Computed values

- orthorhombic BeO4Y2 (Fddd, #70): r²SCAN magnetic moment 0.00 μB per atom
- tetragonal MgNiPtS4Zn (P4/nmm, #129): r²SCAN+rVV10 (remark: the magnetic order is undecided) magnetic moment 0.10 μB per atom
- spinel manganese ferrite: r²SCAN+U+rVV10 magnetic moment 0.71 μB per atom [experiment: saturation moment per atom 0.697 μB (spinel, ceramic, extrapolated to 0 K, fired at 1330 C in air)]
- skutterudite cobalt triarsenide: r²SCAN magnetic moment 0.00 μB per atom